Computed values

With HSE06-D3(BJ) on r2SCAN+rVV10 geometries, we obtain for a bilayer of MoSSe (S-Mo-Se from the bottom) on MoSSe (Se-Mo-S from the bottom) midway between AbA BcB and AbA CaC stacking (under a vertical pressure of 8 GPa, sites lettered from the bottom, anions in capitals) (remark: not checked against measurements; sensitive to the layer spacing, which this method didn't relax) a relative enthalpy ΔH with respect to AbA BcB stacking of 71.92 meV per unit cell.